Computed values

Formula & Symmetry & System & Theory & Remark & Result \\
\hline
beta-silicon carbide & - & C-site Pt, q = +1, 1 unpaired spin, defect density 1e20 cm⁻³, without phonon-carrier scattering & r2SCAN + T-matrix and Boltzmann transport & this method missed its lab check on dopants that give free carriers; the defect's scattering is probably a little low; leaves out scattering by the defect's spin or reorientation & mean phonon-defect scattering rate from the force-constant change alone (2 THz) 0.12 ns⁻¹; mean phonon-defect scattering rate from the force-constant change alone (3 THz) 0.73 ns⁻¹; mean phonon-defect scattering rate from the force-constant change alone (4 THz) 3.3 ns⁻¹; mean phonon-defect scattering rate from the force-constant change alone (6 THz) 110 ns⁻¹; mean phonon-defect scattering rate from the force-constant change alone (8 THz) 140 ns⁻¹; mean phonon-defect scattering rate from the force-constant change alone (12 THz) 95 ns⁻¹ \\
gaseous BiH & - & name: bismuth monohydride & ωB97X-D3(BJ) & - & zero-point energy 0.116 eV; harmonic wavenumber 1863 cm-1 \\
amorphous InGaZnO4 with 6.9 OH per nm² & - & reaction O-ZrCl3* + H2O → O-ZrCl2(OH)* + HCl (co-reactant's ligand exchange; following O-H* + ZrCl4 → O-ZrCl3* + HCl; the grafted Zr is bonded to one O and one OH of the surface), 1.16 nm² cell & r2SCAN+rVV10 & one patch of a glass that a learned potential made; other bonds change too; the reference surface relaxed to a lower form & Bader charge of the reacting Zr atom at the transition state 2.57 e; Bader charge of the reacting Cl atom at the transition state -0.45 e; Bader charge of the reacting O atom at the transition state -1.24 e; Bader charge of the reacting H atom at the transition state 0.41 e \\
CsCl-type CaPd & - & - & RPBE + Boltzmann transport with electron-phonon scattering & the same calculation in r2SCAN missed its lab check & phonon-limited resistivity at 295 K 7.85 μΩ cm; electron mean free path at 295 K, as ρλ over the phonon-limited resistivity 21.9 nm \\
reaction Ir(acac)* + H* → Ir* + Hacac* on Ir(111) & - & Hacac: acetylacetone (enol), acac: acetylacetonate & rev-vdW-DF2 & this method missed its lab check; only an estimate, as no saddle converged & activation barrier from the separately adsorbed reactants 1.62 eV \\
aluminum arsenide (AlAs) & F-43m & tensile loading in the [111] direction, uniaxial stress state & r2SCAN & - & transverse strain (along [1-10], at 15% tensile strain) -1.7 %; transverse strain (along [1-10], at 17.5% tensile strain) -1.7 %; transverse strain (along [1-10], at 18.8% tensile strain) -1.7 %; transverse strain (along [1-10], at 20% tensile strain) -1.7 % \\
the reaction Ru(CO)4* → Ru(CO)3* + CO* on Ru(0001) & - & - & r2SCAN+rVV10//rev-vdW-DF2 & the same calculation in rev-vdW-DF2 missed its lab check; it probably has a faster way to split; an earlier saddle may be higher & activation barrier from the adsorbed reactant 0.36 eV; energy of the transition state relative to the gas-phase reactant -4.50 eV \\
an isolated pair of neutral Mg and Sr atoms & - & lowest electronic state found, relative to the separate atoms & scalar-relativistic ωB97M-V & not checked against measurements & interaction energy (3 Å apart) 0.672 eV; interaction energy (3.25 Å apart) 0.313 eV; interaction energy (3.5 Å apart) 0.115 eV; interaction energy (3.75 Å apart) 0.011 eV \\
the gas-phase dissociative electron attachment e⁻ + Ni(CO)4 → Ni(CO)3⁻ + CO & - & - & PBE0-D3(BJ)//ωB97X-D3(BJ) & not checked against measurements; the double hybrid and the other functionals disagree & thermochemical threshold energy at 0 K -0.07 eV \\
bare bixbyite In2O3(111) & - & reaction HfCl4 → HfCl3* + Cl* (dissociative adsorption), 1.78 nm² cell & r2SCAN+rVV10 & other bonds change too & zero-point correction to the activation barrier (from the start of the path) 0.00 eV; zero-point correction to the transition-state energy (relative to the separated reactants) 0.02 eV; zero-point correction to the adsorption energy before reaction 0.02 eV; zero-point correction to the reaction energy (from the separated reactants to the product) 0.02 eV \\
AlBr3 adsorbed on W(110) & - & - & rev-vdW-DF2 & this method missed its lab check; a pose with a barely broken bond is lower; some starts fell apart, so it may be short-lived & adsorption energy (negative if bound) -2.77 eV; formation energy (against Al(s), HBr(g) and H2(g)) -5.76 eV \\
amorphous Ga2O3 & - & H atom (no metal; nearest O at 2.38 and 2.60 Å) with the most spin in its sphere at interstitial H (charge 0; as unbonded H; nearest metals Ga at 2.6 Å, Ga at 2.9 Å, Ga at 2.9 Å, Ga at 2.9 Å and Ga at 3.0 Å) & r2SCAN & a learned potential made the glass; the structure isn't a minimum in HSE06; this form is never the stable one in HSE06 & net s spin on the atom (in its PAW sphere) 0.360 electrons \\
hydroxylated monoclinic HfO2(-111), with 2.3 terminal OH and 2.3 bridging OH per nm² & - & reaction O-Hf(C5H5)(NMe2)2* + O → O-Hf(C5H5)(NMe2)(NMeCH2)* + OH (hydrogen abstraction by a radical; following O-H* + HfCp(NMe2)3 → O-Hf(C5H5)(NMe2)2* + HNMe2; the grafted Hf is bonded to two O of the surface), 1.31 nm² cell & r2SCAN+rVV10 & - & zero-point correction to the reaction energy (from the separated reactants to the separated products) -0.12 eV \\
the gas-phase protolysis NbF5 + HN(CH3)2 → Nb(N(CH3)2)F4 + HF & - & - & transition-state theory with Eckart tunneling on ωB97M-V//ωB97X-D3(BJ) & this method missed its lab check on rates; the pair may be trapped as a complex & log10 of the rate constant in cm³ molecule⁻¹ s⁻¹ (100 °C, high-pressure limit) -19.5; log10 of the rate constant in cm³ molecule⁻¹ s⁻¹ (200 °C, high-pressure limit) -18.2; log10 of the rate constant in cm³ molecule⁻¹ s⁻¹ (300 °C, high-pressure limit) -17.4; log10 of the rate constant in cm³ molecule⁻¹ s⁻¹ (400 °C, high-pressure limit) -16.7 \\
wurtzite-structured Al$_{0.67}$Sc$_{0.33}$N(0001) thin film with ruthenium (0001) top and bottom electrodes shorted together & - & 8 cation planes thick, ordered alloy with zigzag chains of the rarer cation, hcp Ru strained to fit the film, abrupt single-domain model, planes counted from the interface that the polarization points away from & r2SCAN+rVV10 & not checked against measurements & out-of-plane polar cation-anion offset in cation plane 7 0.51 Å; out-of-plane polar cation-anion offset in cation plane 8 0.55 Å \\
a single Cu adatom on one layer of pseudomorphic Nb on Ta(110) & - & - & r2SCAN+rVV10 & this method missed its lab check on metal adatoms; the added element's arrangement is assumed & adsorption energy from the free atom (negative if bound) -3.734 eV \\
Li$_4$RhH$_4$ & I4/m & relaxed using the r2SCAN functional & PBEsol & - & mean Fermi velocity 6.39 ×10⁵ m/s \\
boron nitride (BN) & F-43m & interstitial P, each chemical potential set to the energy per atom of the pure element & r2SCAN with HSE06 band edges & a lower state may be missing; the guest may have taken a host atom's site; not checked against measurements & formation energy with Fermi level in mid gap 14.74 eV; most stable charge with Fermi level in mid gap 1 e \\
amorphous-phase Si$_4$O$_5$N$_2$ & - & reaction Si-N + NH3 → Si-NH2 + H-N of one molecule with one Si-N bond, attack at Si bearing 1 O and 3 N, one 1.71 Å bond chosen as representative, leaving N attached to 3 Si with its other bonds 113° and 119° from it & r2SCAN+rVV10 & a learned potential made the glass; the attacked bond doesn't fully break & zero-point correction to the transition-state energy (relative to the free gas and the empty glass) 0.00 eV; zero-point correction to the reaction energy (from the free gas and the empty glass) 0.12 eV \\
gas-phase reaction SiH2I2 → SiHI + HI & - & - & ωB97M-V & not checked against measurements; the saddle lies below the separated products & activation enthalpy at 298 K (one step) 241.0 kJ/mol; Gibbs energy of activation at 298 K and 1 bar (one step) 236 kJ/mol; Gibbs energy of activation at 500 K and 1 bar (one step) 233 kJ/mol; Gibbs energy of activation at 700 K and 1 bar (one step) 230 kJ/mol; activation entropy at 298 K and 1 bar (one step) 16 J/(mol K) \\
N(CH$_3$)$_2$ adlayer on Al-terminated RuAl(100) & - & 1.07 nm² surface supercell & optB88-vdW//rev-vdW-DF2 & not checked against measurements; a forced packing, past saturation; the program warned about an electronic state & mean formation energy per adsorbate (7.4 per nm², against CH4(g), NH3(g) and H2(g)) 2.24 eV \\
SiO$_2$ (amorphous, dried, strained and exposed Si, free OH: 1.4/nm²) & - & surface O atom (bonded to H and Si; donating an H bond to O; 0.8 Å below the adsorbate-free surface's top heavy atom) beside reacted tBuCOOH (split into C5H9O2 (on Si) and H (on O)), adsorbed at a surface density of 0.69 × 10¹⁴ per cm² & r2SCAN ΔSCF on r2SCAN+rVV10 geometries & its lab check passed, but had no case like this; one small patch, and a learned potential made the glass; the surface is metastable, as it has a lower form; other products may be lower & core-level O 1s binding energy (from the vacuum level of the adsorbate-free surface, calibrated to one measured line) 538.00 eV; core-level O 1s binding-energy shift (relative to the substrate's own line) -0.17 eV; initial-state part of the O 1s shift (relative to the substrate's own line) -0.58 eV; final-state (screening) part of the O 1s shift (relative to the substrate's own line) 0.41 eV \\
Ru(0001) under a methylated silica monolayer that faces it with 4 methyl groups per Si8O12 cell & - & mimicking a low-k dielectric surface & RPA & not checked against measurements; an idealized interface; sensitive to the k-points & work of adhesion 0.116 J/m² \\
amorphous-phase Si$_2$N$_2$O & - & one H2 molecule, at the bottleneck of a single glass model, ring made of 5 Si, 4 N and 1 O, centered 1.87 Å from the nearest atom of the undeformed glass, closest gas–glass pair H–N at 1.93 Å & r2SCAN+rVV10 & a learned potential made the glass & length of the hop over the barrier 6.3 Å; largest net move of an atom of the glass in the hop over the barrier 0.1 Å; barrier of that single hop from its shallower side (at coarser settings) 1.57 eV; barrier of that single hop from its deeper side (at coarser settings) 1.80 eV \\
silicon (Si) & - & substitutional Zn, charge -1, spin 1/2, about Cs symmetry, nucleus: Si with 4 Si at 2.36 Å, 5.94 Å from the atom with the most spin, mean of 2 alike & HSE06 & - & net spin on the atom (in its Voronoi cell) 0.030 electrons; net s spin on the atom (in its PAW sphere) 0.002 electrons; net p spin on the atom (in its PAW sphere) 0.012 electrons; net d spin on the atom (in its PAW sphere) 0.001 electrons \\
a-HfO$_2$ between two TaN(001) contacts (4.8 extra O/nm²) & - & O atom (bonded to 4 Hf at 2.06 to 2.56 Å; 3.8 Å into the amorphous HfO2 from the electrode's outer plane) in a stack & PBEsol ΔSCF on r2SCAN geometries & atoms' shifts narrowly missed their lab check; one small model of the interface; the stack has a lower, rebuilt form; the oxide's binding energies are probably too high & core-level O 1s binding energy (from the Fermi level, calibrated to one measured line) 531.46 eV \\
amorphous mixed oxide of indium, gallium and zinc in the atomic proportions 4:2:3 & - & O atom (bonded to 1 In and 2 Ga at 1.86 to 2.18 Å), sample 3, generated by quenching, no defect introduced & r2SCAN & such values missed their lab check; a learned potential made the glass & quadrupole coupling C_Q of ¹⁷O 4.91 MHz; field-gradient asymmetry η 0.46 \\
undercoordinated Si atom with three Si neighbours near the interface of a HfO$_2$/SiO$_2$ stack on Si(001) & - & 0.6 Å into the Si from interface 4, the lower (001) face of Si against SiO2, total charge 0, reaction: Si• + NH3 → Si-NH2 + H & r2SCAN + transition-state theory with a kT/h prefactor & one path at one site in one model; the released atom ends up bonded, not free; the bonds that change differ from those named; not checked against measurements & log10 of the zero-point-corrected forward rate per second (at 125 °C) -1.0; log10 of the zero-point-corrected forward rate per second (at 400 °C) 4.9 \\
In + Lu system (two neutral atoms in free space) & - & lowest state found, E(AB) − E(A) − E(B) & scalar-relativistic r2SCAN & not checked against measurements & interaction energy (2.6 Å apart) -1.335 eV \\
gaseous Zr(SiMe3)Cl3⁻ & - & doublet, anion of: trichloro(trimethylsilyl)zirconium & ωB97X-D3(BJ) & - & largest Cl-Zr-Si angle 116 degrees \\
gaseous HfHF⁻ & - & doublet, anion of: fluorohydridohafnium & ωB97X-D3(BJ) & - & zero-point energy 0.134 eV \\
the gas-phase dissociative electron attachment e⁻ + 1-C4H8 → CH3CH2CHCH⁻ + H & - & parent molecule: 1-butene & B2GP-PLYP-D3(BJ)//ωB97X-D3(BJ) & not checked against measurements & thermochemical threshold energy at 0 K 3.98 eV \\